Computed values

| Compound | System | Method | Remark | ²H quadrupole coupling C_Q (eQV_zz/h) [MHz] | EFG tensor asymmetry |
|---|---|---|---|---|---|
| amorphous InGaZnO4 | H atom (neighbours Zn at 1.62 Å (which has 3 O), Ga at 1.83 Å (5 O); nearest O at 2.48 and 2.58 Å) at interstitial H (charge -1; as H on metal; nearest metals Zn at 1.6 Å, Ga at 1.8 Å, Ga at 2.7 Å, In at 3.1 Å and Ga at 3.3 Å) | DFT (r2SCAN) | such values missed their lab check, which had only other elements; a learned potential made the glass; usually not the lowest form at this charge | 0.066 | 0.26 |